Au1 Cu1 Ni2 Se8 (space group C2/m) was studied in DFT (LDA), where its density of states within about 0.4 eV of the Fermi energy equals 0.482 states/eV per atom.
Ta2OsIr2NiZn2 (space group C222) (at 15 GPa) was studied in DFT-r2SCAN, where its density of states within about 0.4 eV of the Fermi energy equals 0.379 states/eV per atom.
Pt3PdSe8 (space group R-3m) (on the lattice of Pt3PdS8) was studied in rev-vdW-DF2, where its density of states within about 0.4 eV of the Fermi energy equals 0.342 states/eV per atom.
Within r2SCAN-L, N1 Ni1 S1 Sc1 (space group P4/mmm) (remark: doubtful: a missing or small moment may come from starting with too little spin, or none) is found to have a density of states within about 0.4 eV of the Fermi energy of 0.433 states/eV per atom.
Within DFT-PBEsol, Hf1 Ni1 Ti1 (space group Pnma) (remark: doubtful: the average over energy may be far from the value at the Fermi level itself, and can even change the other way) is found to have a density of states within about 0.4 eV of the Fermi energy of 0.986 states/eV per atom.
Within DFT (LDA), TaNb2Co2Al7 (space group Cm) (-1.5% uniaxial strain along [010]) is found to have a density of states within about 0.4 eV of the Fermi energy of 0.671 states/eV per atom.
As1 Ge3 Mo1 V1 (space group Cm) was studied in DFT-r2SCAN, where its density of states within about 0.4 eV of the Fermi energy equals 0.335 states/eV per atom.
Within DFT-r2SCAN, Ag1 Ca1 Si2 Zn1 (space group F222) (F222 order) is found to have a density of states within about 0.4 eV of the Fermi energy of 0.195 states/eV per atom and a relative energy E_rel (reference: I-4m2 ordering) of -1.894 meV/atom.
Within DFT-PBEsol, Mg3 Nb1 O4 (space group Cmmm) is found to have a density of states within about 0.4 eV of the Fermi energy of 0.313 states/eV per atom, a Hill-averaged shear modulus G_H of 109.4 GPa, a polycrystalline Young's modulus (Hill) of 272.2 GPa, a polycrystalline Poisson's ratio ν (Hill average) of 0.244, a polycrystalline longitudinal sound velocity of 8.137 km/s and a transverse acoustic velocity v_T in polycrystalline form of 4.735 km/s.
B1 In5 N5 Sb1 (space group Cm) was studied in TM, where its density of states within about 0.4 eV of the Fermi energy equals 0.162 states/eV per atom.
ZrNbPd12Sb2 (space group I4/mmm) (+0.8% uniaxial strain along [100]) was studied in DFT-HSE06, where its density of states within about 0.4 eV of the Fermi energy equals 0.360 states/eV per atom.
Ca6 Cr1 O7 S1 (space group F-43m) was studied in MS-PBEl (remark: doubtful: the average over energy may be far from the value at the Fermi level itself, and can even change the other way), where its density of states within about 0.4 eV of the Fermi energy equals 0.272 states/eV per atom.